Calculated properties

| Formula | Symmetry | System | Theory | Remark | Result | experiment |
|---|---|---|---|---|---|---|
| CdCl2-type NiCl2 | - | - | mBJ | doubtful | electron effective mass m* 2.62 m₀ | - |
| tetragonal BSbO4 | I-4 | - | WC | - | electron effective mass m* 0.59 m₀ | - |
| tetragonal SnSrO2 | P4mm | - | SevenNet-l3i5+D3(BJ) (machine-learned potential) | doubtful: it relaxed to a cell whose proportions differ from the given one's by over 8% | ΔH_f -2.01 eV per atom | - |
| rhombohedral PdCoGe2Si2 | R-3m | - | SevenNet-l3i5 (machine-learned potential) | without LO-TO splitting | ω_max(Γ) 269 cm⁻¹ | - |
| kesterite-type SnZnCu2S4 | - | -2.25% uniaxial strain along [001], other dimensions held | DFT-PBE | - | E(ε) − E(0) 2.991 meV atom⁻¹; σ (uniaxial, tension positive) -2.109 GPa | - |
| cubic CsBr | Pm-3m | on the lattice of CsI | PBEsol+D3(BJ) | doubtful | orientationally averaged effective hole mass (harmonic average) 1.364 m₀ | - |
| MnZnAsF | P3m1 | at 6 GPa | DFT-r2SCAN | - | atomic volume 18.2 Å^3/atom | - |
| C14 Laves phase TiFe2 | P63/mmc | - | DFT-r2SCAN | doubtful | net magnetization 1.05 μB per atom | - |
| cubic LaGeAlTiO6 | F-43m | - | DFT-PBEsol | - | minimum optical phonon frequency ω_min at the Γ point (imaginary modes negative) -202.7 cm⁻¹ | - |
| W2Mo2SSe7 | Pm | +3% biaxial strain in the (001) plane | r2SCAN+D3(BJ) | - | unit-cell edge length a 5.856 Å; length of lattice vector b 3.382 Å; cell length c 12.82 Å; ρ 7.486 g/cm^3; average nearest-neighbor distance ⟨d_NN⟩ 2.518 Å; shortest S–X distance (X in the first shell) 2.429 Å | - |
| Ti2SeTe3 | P3m1 | - | PBE+D3(BJ) | - | elastic tensor component C33 47.43 GPa; elastic tensor component C44 8.19 GPa; ν_H 0.346 | - |
| trigonal Al2NiCo | P3m1 | - | DFT-PBEsol | - | net magnetization 0.31 μB per atom | - |
| hexagonal Al2Se3 | P61 | - | HSE06@PBE | - | calculated electronic band gap 3.05 eV | Al2Se3 (defect wurtzite, P63mc): band gap = 3.1 eV (300 K) |
| CuAu-ordered Ga2PAs | P-4m2 | +0.5% uniaxial strain along [001] | DFT-PBEsol | - | unit-cell edge length a 3.917 Å; cell length c 5.573 Å; ρ 4.765 g/cm^3; average nearest-neighbor distance ⟨d_NN⟩ 2.389 Å; shortest Ga–X distance (X in the first shell) 2.374 Å; maximum first-shell bond length around gallium 2.433 Å | - |
| monoclinic Sc5InN6 | Cm | - | DFT-r2SCAN | - | calculated electronic band gap 1.51 eV | - |
| tetragonal Co5NbTa2Ti2 | P4/mmm | +3% biaxial strain in the (110) plane, other dimensions held | DFT-PBE | - | DOS within ~0.2 eV of E_F 1.296 states/eV per atom; avg. in-plane stress (+ = tension) 11.10 GPa | - |